Within PBEsol, a neutral Ge vacancy in Ti3GeO8 (space group P-4m2) (48-atom cell) is found to have a total spin moment per cell of 4 μB and a maximum local spin moment of 0.617 μB. Ge substituting for Al in FeAl2B2 (space group P4/mbm) (1 in 16) was studied in PBEsol (remark: doubtful), where its total spin moment per cell equals 1.654 μB. Within mTASK, neutral astatine on the strontium site (AtSr) in Sr2PAt (space group R-3m) (supercell size: 28 atoms) is found to have a total spin moment per cell of 0.993 μB and a maximum local spin moment of 0.246 μB. Within LDA, N substituting for O (site 2 of 4) in CuSeO4 (space group P-1) (1 in 24) (remark: doubtful) is found to have a total spin moment per cell of 0.992 μB and a maximum local spin moment of 0.536 μB.